{"formula": "gas-phase dissociative electron attachment e⁻ + V(SiMe3)Cl3 → VCl3 + SiMe3⁻", "xc": "B2GP-PLYP-D3(BJ)//ωB97X-D3(BJ)", "remark": "not checked against measurements; spin-contaminated", "thermodynamic threshold (T = 0 K) [eV]": 0.85}